Crystal; Space group; System; Method; Remark; Result
B2 BeCu; -; r2SCAN structure; LAK; -; "specific Sharvin conductance, (001) plane 1.14 ×10¹⁵ S/m²; specific Sharvin conductance, (110) plane 1.16 ×10¹⁵ S/m²; specific Sharvin conductance, (111) plane 1.22 ×10¹⁵ S/m²"
Ta₃B₄; Immm, orthorhombic; r2SCAN structure, axes a < b < c; LAK; -; specific Sharvin conductance, (111) plane 0.714 ×10¹⁵ S/m²
CoZrP; Pnma, orthorhombic; r2SCAN structure, axes b < a < c; LAK; -; specific Sharvin conductance, (111) plane 0.0696 ×10¹⁵ S/m²
NbBe2; Fd-3m; r2SCAN structure; LAK; -; "specific Sharvin conductance, (001) plane 0.390 ×10¹⁵ S/m²; specific Sharvin conductance, (110) plane 0.398 ×10¹⁵ S/m²; specific Sharvin conductance, (111) plane 0.389 ×10¹⁵ S/m²"
Ta; Im3̄m, cubic; r2SCAN structure; DFT (r2SCAN); -; "specific Sharvin conductance, (001) plane 1.77 ×10¹⁵ S/m²; specific Sharvin conductance, (110) plane 1.71 ×10¹⁵ S/m²; specific Sharvin conductance, (111) plane 1.72 ×10¹⁵ S/m²"
PtPb2; I4/mcm; r2SCAN structure; LAK; -; "specific Sharvin conductance, (001) plane 0.425 ×10¹⁵ S/m²; specific Sharvin conductance, (100) plane 0.589 ×10¹⁵ S/m²; specific Sharvin conductance, (110) plane 0.591 ×10¹⁵ S/m²; specific Sharvin conductance, (101) plane 0.499 ×10¹⁵ S/m²; specific Sharvin conductance, (111) plane 0.527 ×10¹⁵ S/m²"
YAuIn; P-62m; r2SCAN structure; hybrid DFT (HSE06); -; "specific Sharvin conductance, (0001) plane 0.504 ×10¹⁵ S/m²; specific Sharvin conductance, (101̄0) plane 0.148 ×10¹⁵ S/m²; specific Sharvin conductance, (112̄0) plane 0.143 ×10¹⁵ S/m²; specific Sharvin conductance, (101̄1) plane 0.456 ×10¹⁵ S/m²"
SnAu₂Y₂; P4₂/mnm, tetragonal; r2SCAN structure; hybrid DFT (HSE06); -; "specific Sharvin conductance, (001) plane 0.346 ×10¹⁵ S/m²; specific Sharvin conductance, (100) plane 0.187 ×10¹⁵ S/m²; specific Sharvin conductance, (110) plane 0.188 ×10¹⁵ S/m²; specific Sharvin conductance, (101) plane 0.303 ×10¹⁵ S/m²; specific Sharvin conductance, (111) plane 0.281 ×10¹⁵ S/m²"
Ti2Ni-type RhHf₂; -; r2SCAN structure; hybrid DFT (HSE06); -; "specific Sharvin conductance, (001) plane 0.311 ×10¹⁵ S/m²; specific Sharvin conductance, (110) plane 0.336 ×10¹⁵ S/m²; specific Sharvin conductance, (111) plane 0.344 ×10¹⁵ S/m²"
RhHf; Pm3̄m, cubic; r2SCAN structure; r²SCAN + spin-orbit coupling; the lattice has imaginary phonons at 295 K in one or more functionals; "specific Sharvin conductance, (001) plane 1.09 ×10¹⁵ S/m²; specific Sharvin conductance, (110) plane 1.19 ×10¹⁵ S/m²; specific Sharvin conductance, (111) plane 1.24 ×10¹⁵ S/m²"
CsCl-type ZnRh; -; -; DFT (PBEsol); not checked against measurements; "specific Sharvin conductance, (001) plane 1.07 ×10¹⁵ S/m²; specific Sharvin conductance, (110) plane 1.03 ×10¹⁵ S/m²; specific Sharvin conductance, (111) plane 1.03 ×10¹⁵ S/m²; orientation-averaged ballistic conductance per unit area 1.04 ×10¹⁵ S/m²"
Ru₂MgSc₃; P4/mmm, tetragonal; -; TASK; not checked against measurements; "specific Sharvin conductance, (001) plane 0.510 ×10¹⁵ S/m²; specific Sharvin conductance, (100) plane 0.523 ×10¹⁵ S/m²; specific Sharvin conductance, (110) plane 0.598 ×10¹⁵ S/m²; specific Sharvin conductance, (101) plane 0.565 ×10¹⁵ S/m²; specific Sharvin conductance, (111) plane 0.612 ×10¹⁵ S/m²; orientation-averaged ballistic conductance per unit area 0.597 ×10¹⁵ S/m²"
Pt₄La₃; R3̄, rhombohedral; r2SCAN structure; DFT (r2SCAN); -; "specific Sharvin conductance, (0001) plane 0.318 ×10¹⁵ S/m²; specific Sharvin conductance, (101̄0) plane 0.219 ×10¹⁵ S/m²; specific Sharvin conductance, (112̄0) plane 0.217 ×10¹⁵ S/m²; specific Sharvin conductance, (101̄1) plane 0.299 ×10¹⁵ S/m²"
Ag₂SrSi₂; I4/mmm, tetragonal; -; hybrid DFT (HSE06); not checked against measurements; "specific Sharvin conductance, (001) plane 0.535 ×10¹⁵ S/m²; specific Sharvin conductance, (100) plane 0.450 ×10¹⁵ S/m²; specific Sharvin conductance, (110) plane 0.450 ×10¹⁵ S/m²; specific Sharvin conductance, (101) plane 0.466 ×10¹⁵ S/m²; specific Sharvin conductance, (111) plane 0.455 ×10¹⁵ S/m²; orientation-averaged ballistic conductance per unit area 0.483 ×10¹⁵ S/m²"
Pb₃Ca₅; P6₃/mcm, hexagonal; r2SCAN structure; LAK; -; "specific Sharvin conductance, (0001) plane 0.332 ×10¹⁵ S/m²; specific Sharvin conductance, (101̄0) plane 0.141 ×10¹⁵ S/m²; specific Sharvin conductance, (112̄0) plane 0.140 ×10¹⁵ S/m²; specific Sharvin conductance, (101̄1) plane 0.276 ×10¹⁵ S/m²"
Sn₃Ca; Pm3̄m, cubic; r2SCAN structure; hybrid DFT (HSE06); the lattice has imaginary phonons at 295 K in one or more functionals; "specific Sharvin conductance, (001) plane 0.370 ×10¹⁵ S/m²; specific Sharvin conductance, (110) plane 0.380 ×10¹⁵ S/m²; specific Sharvin conductance, (111) plane 0.379 ×10¹⁵ S/m²"
CoMo₂B₂; Immm, orthorhombic; r2SCAN structure, axes a < b < c; hybrid DFT (HSE06); -; specific Sharvin conductance, (111) plane 0.731 ×10¹⁵ S/m²
Ni3B; Pnma; r2SCAN structure, axes c < a < b; LAK; -; specific Sharvin conductance, (111) plane 0.708 ×10¹⁵ S/m²
B19 IrMo; Pmma, orthorhombic; -; DFT (r2SCAN); not checked against measurements; "specific Sharvin conductance, (001) plane 0.894 ×10¹⁵ S/m²; specific Sharvin conductance, (100) plane 1.11 ×10¹⁵ S/m²; specific Sharvin conductance, (010) plane 1.14 ×10¹⁵ S/m²; specific Sharvin conductance, (110) plane 1.18 ×10¹⁵ S/m²; specific Sharvin conductance, (101) plane 1.05 ×10¹⁵ S/m²; specific Sharvin conductance, (011) plane 1.11 ×10¹⁵ S/m²"
Heusler LiAg2In; Fm-3m; r2SCAN structure; DFT (PBEsol); -; "specific Sharvin conductance, (001) plane 0.799 ×10¹⁵ S/m²; specific Sharvin conductance, (110) plane 0.770 ×10¹⁵ S/m²; specific Sharvin conductance, (111) plane 0.796 ×10¹⁵ S/m²"
K₂Cs; P6₃/mmc, hexagonal; r2SCAN structure; DFT (r2SCAN); -; "specific Sharvin conductance, (0001) plane 0.203 ×10¹⁵ S/m²; specific Sharvin conductance, (101̄0) plane 0.195 ×10¹⁵ S/m²; specific Sharvin conductance, (112̄0) plane 0.194 ×10¹⁵ S/m²; specific Sharvin conductance, (101̄1) plane 0.205 ×10¹⁵ S/m²"
Rh₆MgAs₄; P6̄m2, hexagonal; r2SCAN structure; DFT (PBEsol); -; "specific Sharvin conductance, (0001) plane 0.356 ×10¹⁵ S/m²; specific Sharvin conductance, (101̄0) plane 0.356 ×10¹⁵ S/m²; specific Sharvin conductance, (112̄0) plane 0.361 ×10¹⁵ S/m²; specific Sharvin conductance, (101̄1) plane 0.366 ×10¹⁵ S/m²"
β-Sr₂GeN₂; -; r2SCAN structure, axes a < b < c; DFT (r2SCAN); its Fermi surface is small, so slight doping could change this greatly; specific Sharvin conductance, (111) plane 0.0306 ×10¹⁵ S/m²
Rh₃LuB₂; P6/mmm, hexagonal; -; DFT (r2SCAN); not checked against measurements; "specific Sharvin conductance, (0001) plane 0.978 ×10¹⁵ S/m²; specific Sharvin conductance, (101̄0) plane 0.321 ×10¹⁵ S/m²; specific Sharvin conductance, (112̄0) plane 0.326 ×10¹⁵ S/m²; specific Sharvin conductance, (101̄1) plane 0.835 ×10¹⁵ S/m²; orientation-averaged ballistic conductance per unit area 0.596 ×10¹⁵ S/m²"
CsCl-type PdMg; Pm3̄m, cubic; r2SCAN structure; LAK; the lattice has imaginary phonons at 295 K in one or more functionals; "specific Sharvin conductance, (001) plane 0.859 ×10¹⁵ S/m²; specific Sharvin conductance, (110) plane 0.898 ×10¹⁵ S/m²; specific Sharvin conductance, (111) plane 0.971 ×10¹⁵ S/m²"
CdHf₂; I4/mmm, tetragonal; r2SCAN structure; hybrid DFT (HSE06); -; "specific Sharvin conductance, (001) plane 0.304 ×10¹⁵ S/m²; specific Sharvin conductance, (100) plane 0.350 ×10¹⁵ S/m²; specific Sharvin conductance, (110) plane 0.393 ×10¹⁵ S/m²; specific Sharvin conductance, (101) plane 0.352 ×10¹⁵ S/m²; specific Sharvin conductance, (111) plane 0.393 ×10¹⁵ S/m²"
1T-IrTe₂; -; r2SCAN structure; hybrid DFT (HSE06); without dispersion, so weakly bound layers or chains may lie too far apart; "specific Sharvin conductance, (0001) plane 0.403 ×10¹⁵ S/m²; specific Sharvin conductance, (101̄0) plane 0.585 ×10¹⁵ S/m²; specific Sharvin conductance, (112̄0) plane 0.582 ×10¹⁵ S/m²; specific Sharvin conductance, (101̄1) plane 0.536 ×10¹⁵ S/m²"
Ru₃ScC; Pm3̄m, cubic; -; LAK; not checked against measurements; "specific Sharvin conductance, (001) plane 0.566 ×10¹⁵ S/m²; specific Sharvin conductance, (110) plane 0.512 ×10¹⁵ S/m²; specific Sharvin conductance, (111) plane 0.515 ×10¹⁵ S/m²; orientation-averaged ballistic conductance per unit area 0.530 ×10¹⁵ S/m²"
Sr₂LiGe₃; Fddd, orthorhombic; r2SCAN structure, axes a < b < c; DFT (r2SCAN); its Fermi surface is small, so slight doping could change this greatly; specific Sharvin conductance, (111) plane 0.0431 ×10¹⁵ S/m²
Sn₄As₃; R3̄m, rhombohedral; r2SCAN structure; r²SCAN + spin-orbit coupling; without dispersion, so weakly bound layers or chains may lie too far apart; "specific Sharvin conductance, (0001) plane 0.294 ×10¹⁵ S/m²; specific Sharvin conductance, (101̄0) plane 0.427 ×10¹⁵ S/m²; specific Sharvin conductance, (112̄0) plane 0.435 ×10¹⁵ S/m²; specific Sharvin conductance, (101̄1) plane 0.423 ×10¹⁵ S/m²"
hexagonal CuSe; -; r2SCAN structure; r²SCAN + spin-orbit coupling; -; "specific Sharvin conductance, (0001) plane 0.130 ×10¹⁵ S/m²; specific Sharvin conductance, (101̄0) plane 0.371 ×10¹⁵ S/m²; specific Sharvin conductance, (112̄0) plane 0.376 ×10¹⁵ S/m²; specific Sharvin conductance, (101̄1) plane 0.364 ×10¹⁵ S/m²"
Pd₂NiTe₂; Ibam, orthorhombic; r2SCAN structure, axes c < a < b; LAK; -; "specific Sharvin conductance, (001) plane 0.426 ×10¹⁵ S/m²; specific Sharvin conductance, (100) plane 0.417 ×10¹⁵ S/m²; specific Sharvin conductance, (010) plane 0.438 ×10¹⁵ S/m²; specific Sharvin conductance, (110) plane 0.440 ×10¹⁵ S/m²; specific Sharvin conductance, (101) plane 0.424 ×10¹⁵ S/m²; specific Sharvin conductance, (011) plane 0.435 ×10¹⁵ S/m²"